Simulation summary

* La3P2S [P-3m1], (11-20) surface, 4.2 Å film: DFT-HSE06 (remark: doubtful: it includes the strain energy of another functional's geometry) γ_surf 1.0 J m⁻²
* Hf₂TaS₃Se₃ [R3]: rVV10 heat of formation -1.3 eV/atom
* Y₂CrMnO₆ [P2₁/c], (010) surface plane, 8.5 Å slab: DFT-PBEsol (remark: not the ground state) net magnetic moment μ 0.7 μB per atom
* NbAu₂ [P6/mmm], Nb-site In, sublattice concentration 1/9: DFT-r2SCAN electronic density of states near the Fermi level (within about 0.4 eV) 0.440 states/eV per atom
* TaNb₈ [I4/mmm], (100) surface plane, 14.7 Å slab: DFT-HSE06 (remark: doubtful: it includes the strain energy of another functional's geometry) γ_surf 2.4 J m⁻²
* B4P2AsSb [P-4m2], neutral B-on-P antisite, 32-atom cell: DFT (LDA) calculated widest DOS gap near the Fermi level E_F 0.308 eV, calculated highest occupied to lowest unoccupied eigenvalue gap 0.000 eV
* LaPdAgSn₂ [P4/nmm], neutral vacant Sn site (4-fold site), 30-atom supercell: r2SCAN+SOC electronic density of states near the Fermi level (within about 0.4 eV) 0.445 states/eV per atom
* TeSO4 [Cc], neutral Li interstitial, 24-atom cell: DFT-r2SCAN (remark: doubtful: the result may have an error that comes from the set-up or the analysis) largest local magnetic moment (spin contribution) 0.212 Bohr magnetons
* Zr3SiS8 [P-3m1]: HSE06+D3(BJ) (remark: doubtful) calculated bandgap energy 0.2 eV
* Sr₂ZnPAs [Cmc2₁]: DFT-r2SCAN atomic volume 26 Å³ per atom
* Ti2GeO6 [C2/c], (010) surface, 12.3 Å film: DFT-PBEsol ⟨d_NN⟩ 1.731 angstrom, distance between the top and bottom atomic planes of the slab 11.03 angstrom, closest atom–atom distance 1.631 angstrom
* FrCuF₃ [I4/mcm]: PET-MAD-S 1.6 (machine-learned potential) Voigt–Reuss–Hill shear modulus 22.60 GPa, E_Hill 57.49 GPa, second-order elastic constant C11 63.55 GPa, second-order elastic constant C12 14.89 GPa, second-order elastic constant C13 31.28 GPa, second-order elastic constant C33 127.1 GPa
* 8H-carborundum [P6₃mc]: MN15-L calculated widest DOS gap near the Fermi level E_F 2.072 eV, calculated highest occupied to lowest unoccupied eigenvalue gap 2.072 eV [measured: band gap = 2.86 eV (8H, indirect, exciton gap)]
* CuAgB2C8N8 [F-43m]: G0W0+BSE binding energy of the lowest Q = 0 exciton 1.726 eV, lowest bright exciton energy 3.539 eV, strong optical absorption onset E_onset at 10 μm⁻¹ 3.532 eV, reflectance at 589 nm 7.585 %, index of refraction at 589 nm 1.760
* Ti₃NbSi₂ [Fmm2]: mBEEF electronic density of states near the Fermi level (within about 0.4 eV) 0.563 states/eV per atom, enthalpy of mixing ΔH_mix from the I4/mcm end members Ti₂Si and Nb₂Si -20.32 meV/atom
* TiNbC [R3m], (112̄0) surface plane, 4.6 Å slab: optPBE-vdW E_vac − E_F 3.5 eV
* Y3ZrAs4 [Cmmm], P substituting for As (next to 4 Y and 2 Zr), 1 in 16: MS0 electronic density of states near the Fermi level (within about 0.4 eV) 0.243 states/eV per atom
* Cs₃RbNa₂As₂ [P3m1], (112̄0) surface plane, 5.4 Å slab: DFT-r2SCAN ⟨d_NN⟩ 3.191 angstrom, distance between the top and bottom atomic planes of the slab 3.731 angstrom, closest atom–atom distance 2.762 angstrom
* MgLa₂Cu₄Si₃ [C222], Si-site Al (5-fold site), sublattice concentration 1/9: DFT-HSE06 electronic density of states near the Fermi level (within about 0.4 eV) 0.377 states/eV per atom
* aragonite CaCO3 [Pnma], (001) surface, 11.9 Å film: HISS valence band maximum below the vacuum level 7.0 eV
* VRh₃ [P6₃/mmc], (0001) surface plane, 8.5 Å slab: PET-OMat-S (machine-learned potential) γ_surf 2.1 J m⁻²
* Ag₅Cu₄ [P3̄m1]: GAM (remark: doubtful: it includes the strain energy of another functional's geometry) heat of formation 0.1 eV/atom
* Nb₄VMn₅ [P4/mmm], (101) surface plane, 8.8 Å slab: AM05 electronic density of states near the Fermi level (within about 0.2 eV) 0.953 states/eV per atom
* Cu₂MoSe₄ [I4̄2m], neutral vacant Mo site, 35-atom cell, μ_i = μ_i(pure element): PET-OMat-S (machine-learned potential) (remark: doubtful: it includes the strain energy of another functional's geometry) energy of formation 2.9 eV